DFT results

According to r2SCAN, VIr2Rh (P4/mmm) (-2% biaxial strain in the (110) plane) has a strain normal to the (110) plane of 1.183 %. At the r2SCAN level, ZrTiCo2Cu2In2 (P-4m2) (-1.6% biaxial strain in the (110) plane) shows a strain normal to the (110) plane of 2.188 %. According to HSE06, ordered Cd0.25Zn0.75Se (P-4m2, #115) ((110) biaxial strain, ε = -0.75%) has a strain normal to the (110) plane of 0.908 %. According to r2SCAN, Al2PAs (P-4m2) (-3% biaxial strain in the (110) plane) has a strain normal to the (110) plane of 2.800 %. According to r2SCAN, monostrontium ruthenate (I4/mcm, #140) ((110) biaxial strain, ε = -0.5%) has a strain normal to the (110) plane of 0.320 %. According to HSE06, chalcopyrite copper aluminium disulphide ((110) biaxial strain, ε = -1.5%) has a strain normal to the (110) plane of 1.214 %. At the HSE06 level, ordered ZnS0.5Se0.5 (I-42d, #122) ((110) biaxial strain, ε = +1%) shows a strain normal to the (110) plane of -0.708 %. At the r2SCAN level, TaNi6Sn (P4/mmm) (+1% biaxial strain in the (110) plane) shows a strain normal to the (110) plane of -0.705 %.